Compound & Symmetry & Case & Theory & Result \\
\hline
In$_{2}$GaAlS$_{6}$ & #146 & - & MACE-MPA-0 (machine-learned potential) & formation energy -0.6 eV atom⁻¹ \\
CrTiCN & Cm & +1% biaxial strain in the (001) plane & MACE-MPA-0 (machine-learned potential) & volume per atom 9 A^3/atom \\